Computed values

We ran PET-OMat-S (machine-learned potential) on CoNiAl2 in Pmma (-1% biaxial strain in the (010) plane) and found that its volume is 11.8 Å³/atom.
We ran LAK on Ti4NbGa3 in I4/mmm and found that its density of states within about 0.2 eV of the Fermi level is 0.442 states/eV per atom.
We ran DFT (PBEsol) on Ag3PS4 in I-42m (-1% biaxial strain in the (001) plane) and found that its energy relative to the unstrained cell is 0.719 meV/atom and its mean in-plane stress, positive in tension is -0.530 GPa.
When ZnIn2SnSb4 in Pmm2 is calculated with r2SCAN meta-GGA, the reflectance at 589 nm is 39.38 %, the refractive index at 589 nm is 3.737, the extinction coefficient at 589 nm is 1.489, the refractive index at 193 nm is 0.797 and the extinction coefficient at 193 nm is 2.106.
We ran DFT-LDA on Li8In in I4/mmm (on the lattice of Li8Ag) (remark: doubtful: the k-mesh, or the interpolation on it, may be too coarse) and found that its density of states within about 0.2 eV of the Fermi level is 0.402 states/eV per atom.
When α-CsPbI3 is calculated with r2SCAN meta-GGA, the mean electron effective mass is 0.18 m_e.
When C18H10Cl2O2S2 in P-1 (at 4.5 GPa) is calculated with r²SCAN+D3(BJ) (remark: doubtful), the hole mass (harmonic mean over directions) is 2.610 m_e.
We ran WC on AuSb3O6 in P2/m (at 15 GPa) and found that its mean electron effective mass is 1.68 m_e.